Calculations on Zr<sub>16</sub>BiAs<sub>15</sub> [Im-3m] with r2SCAN meta-GGA yield a compression modulus of 122 GPa.

With r2SCAN meta-GGA, we obtain for PdRh<sub>2</sub>Te<sub>6</sub> [C2/m] a compression modulus of 76 GPa.

Calculations on Ca<sub>2</sub>Rh<sub>3</sub>Ga<sub>9</sub> [C2/c] with r2SCAN meta-GGA yield a compression modulus of 107 GPa.

Calculations on MgZr<sub>3</sub>N [Pm-3m] with r2SCAN meta-GGA yield a compression modulus of 133 GPa.

Calculations on Sc<sub>4</sub>GeS<sub>2</sub> [Cmcm] with r2SCAN meta-GGA yield a compression modulus of 95 GPa.

With r2SCAN meta-GGA, we obtain for KPd2 [Fd-3m] a compression modulus of 73 GPa.

Calculations on gamma-barium aluminum pentafluoride with r2SCAN meta-GGA yield a compression modulus of 61 GPa.

Calculations on zinc carbodiimide [I-42d] with r2SCAN+rVV10 yield a compression modulus of 81 GPa.

With r2SCAN meta-GGA, we obtain for 1T-zirconium(IV) telluride [P-3m1] a compression modulus of 19 GPa.

With r2SCAN meta-GGA, we obtain for TiCu2P [I41/amd] a compression modulus of 168 GPa.

With r2SCAN+rVV10, we obtain for NaCl-type holmium monophosphide a compression modulus of 96 GPa.

With r2SCAN meta-GGA, we obtain for Ta<sub>2</sub>S [Pbcm] a compression modulus of 159 GPa.

With r2SCAN meta-GGA, we obtain for Ta<sub>3</sub>Te<sub>4</sub> [P6<sub>3</sub>/m] a compression modulus of 66 GPa.

Calculations on Cu<sub>2</sub>MgSnTe<sub>4</sub> [I-42m] with r2SCAN meta-GGA yield a compression modulus of 47 GPa.

With r2SCAN meta-GGA, we obtain for CaMgPd [Pnma] a compression modulus of 55 GPa.

Calculations on CsCu2NbTe4 [Pna21] with r2SCAN+rVV10 yield a compression modulus of 21 GPa.

Calculations on Co<sub>2</sub>Ni<sub>3</sub> [I4/mmm] with r2SCAN meta-GGA yield a compression modulus of 223 GPa.

With r2SCAN meta-GGA, we obtain for LaSnSbO6 [P312] a compression modulus of 140 GPa.

Calculations on CoNiSi4 [R-3m] with DFT (PBEsol) yield a compression modulus of 184 GPa.

With DFT (PBEsol), we obtain for YHf2B6 [P6/mmm] a compression modulus of 228 GPa.

With r2SCAN+rVV10, we obtain for CaAlO(BO3) [Ccc2] a compression modulus of 96 GPa.

Calculations on CaHfIr [P4/nmm] with r2SCAN meta-GGA yield a compression modulus of 73 GPa.

With r2SCAN meta-GGA, we obtain for Sr<sub>7</sub>V<sub>4</sub>Te<sub>12</sub>O<sub>41</sub> [P-1] a compression modulus of 40 GPa.

Calculations on Ca<sub>5</sub>Sb<sub>2</sub>Te<sub>2</sub> [C2/m] with r2SCAN meta-GGA yield a compression modulus of 29 GPa.

Calculations on PdP4F12 [I-43m] with r2SCAN+rVV10 yield a compression modulus of 13 GPa.

Calculations on BaHgPb [C2/m] with r2SCAN+rVV10 yield a compression modulus of 37 GPa.

With r2SCAN meta-GGA, we obtain for Mn<sub>5</sub>Pd<sub>10</sub>In<sub>4</sub>Sb [R-3m] a compression modulus of 136 GPa.

With r2SCAN meta-GGA, we obtain for LaCoGe [P4/nmm] a compression modulus of 63 GPa.

With r2SCAN meta-GGA, we obtain for BaRu<sub>3</sub>O<sub>9</sub> [P2<sub>1</sub>/m] a compression modulus of 113 GPa.

With r2SCAN meta-GGA, we obtain for Ir<sub>2</sub>B<sub>3</sub> [P6<sub>3</sub>/mmc] a compression modulus of 301 GPa.

With r2SCAN meta-GGA, we obtain for BaSrMgWO6 [F-43m] a compression modulus of 140 GPa.

Calculations on Tl<sub>2</sub>Nb<sub>3</sub>Se<sub>6</sub> [R32] with r2SCAN meta-GGA yield a compression modulus of 54 GPa.